DFT results

* rhombohedral Ni$_2$PtSn$_4$(0001) surface (R-3m), 8.9 Å film: HISS (remark: doubtful) work function 3.89 eV